F4GeSr (space group No. 63); DD-r2SCANH with spin-orbit coupling; DD-r2SCANH minimum direct gap minus fundamental gap: 0.92 eV
TiV2Sb (space group P42/mmc); GGA-PBE; magnetization M: 0.00 μB/atom
CuNSr (space group No. 139); r²SCAN; crystal density: 4.99 g/cm³; formation energy with respect to competing phases: 10 meV atom⁻¹; cohesive energy Ec: 4.03 eV atom⁻¹; Fermi-level density of states: 0.07 per eV per atom
K6P3Tl (space group No. 1); HSE; calculated direct gap Eg^dir: 1.49 eV
MgBe3SiC3 (space group P21/m); r²SCAN; magnetization M: 0.00 μB/atom
Pt3Rb2Se4 (space group No. 191); HSEsol; formation energy per atom: -0.81 eV atom⁻¹
ClF5 (space group Cmc21); r2SCAN+rVV10; crystal density: 2.70 g/cm³; formation energy with respect to competing phases: -203 meV atom⁻¹; cohesive energy Ec: 1.68 eV atom⁻¹
KMnO2 (space group No. 63); r2SCAN+rVV10; shear modulus of elasticity: 20 GPa; modulus of elasticity: 52 GPa
ThMnH8 (space group Amm2); r²SCAN; site magnetic moment (max.): 0.61 Bohr magnetons; saturation magnetic polarisation Js: 0.15 T; magnitude of the spin polarisation of the Fermi-level density of states: 13 %; energy advantage of parallel spin alignment over the best alternative arrangement: 38 meV per magnetic atom
PdSn2 (space group I41/acd); r²SCAN; K0: 92 GPa
Ba2Eu2OP2 (space group No. 139); r2SCAN+rVV10 (remark: the magnetic order is undecided); site magnetic moment (max.): 6.58 Bohr magnetons; saturation magnetic polarisation Js: 0.86 T; magnitude of the spin polarisation of the Fermi-level density of states: 66 %; energy advantage of parallel spin alignment over the best alternative arrangement: 0.0 meV per magnetic atom
Na2FeO(PO4) (space group Pbcn); r²SCAN; crystal density: 3.33 g/cm³; cohesive energy Ec: 4.90 eV atom⁻¹
Co3Fe3Ta2 (space group No. 115); r²SCAN; calculated band gap: 0.00 eV
PReW (space group No. 216); rev-vdW-DF2; formation energy per atom: 0.18 eV atom⁻¹
Ca7Fe2O9 (space group No. 164); r2SCAN+U; crystal density: 3.85 g/cm³; formation energy with respect to competing phases: 30 meV atom⁻¹
O1-CoO2 (space group No. 164); r2SCAN+rVV10; crystal density: 5.22 g/cm³; formation energy with respect to competing phases: 119 meV atom⁻¹; cohesive energy Ec: 4.61 eV atom⁻¹
CoZn (space group No. 227); r²SCAN; formation energy per atom: 0.04 eV atom⁻¹
FeLi3O4 (space group No. 65); r²SCAN; site magnetic moment (max.): 2.11 Bohr magnetons; saturation magnetic polarisation Js: 0.00 T; energy advantage of parallel spin alignment over the best alternative arrangement: -4 meV per magnetic atom
Ga3Os2Y (space group No. 65); r²SCAN; crystal density: 11.02 g/cm³; formation energy with respect to competing phases: 173 meV atom⁻¹; cohesive energy Ec: 5.09 eV atom⁻¹; Fermi-level density of states: 0.52 per eV per atom
O8S2TlV (space group No. 12); r2SCAN+U (remark: the magnetic order is undecided); site magnetic moment (max.): 1.57 Bohr magnetons; saturation magnetic polarisation Js: 0.00 T; energy advantage of parallel spin alignment over the best alternative arrangement: 0.0 meV per magnetic atom
BaMg2Sb2 (space group No. 139); HSEsol; calculated band gap: 0.75 eV
Li4N2Pd (space group No. 71); r²SCAN; formation energy per atom: -0.27 eV atom⁻¹
Ba2Fe2O5 (space group No. 121); HSE; calculated direct gap Eg^dir: 3.20 eV
CsYbCl3 (space group Pm-3m); r2SCAN+rVV10; crystal density: 4.44 g/cm³; formation energy with respect to competing phases: -22 meV atom⁻¹; cohesive energy Ec: 4.01 eV atom⁻¹